Calculated properties

* the reaction AlH3(N(CH3)3)* → AlH2(N(CH3)3)* + H* on Mo(110) precovered with 10.7 F per nm², 1.12 nm² cell: harmonic transition-state theory on rev-vdW-DF2 (remark: this method missed its lab check on clean surfaces' barriers; the layer has a lower arrangement that the search missed; the layer rearranges into a higher form than its reference, and a lower one may exist; may be too fast, as any rise to the separated fragments isn't counted) log10 of the reactive uptake coefficient at 300 °C, excluding site blocking by the layer 0.0
* the reaction BH3* → BH2* + H* on Ru(10-15) precovered with 2.4 Me-amd per nm², 1.69 nm² cell, Me-amd: N,N'-dimethylacetamidinate: harmonic transition-state theory on rev-vdW-DF2 (remark: this method missed its lab check on clean surfaces' barriers; any barrier to entering the layer is left out) log10 of the reactive uptake coefficient at 300 °C, excluding site blocking by the layer 0.0